GW (G0W0 from PBEsol) predicts that antiperovskite Na3OCl has a calculated smallest valence-to-conduction band gap at the same k-point of 4.134 eV.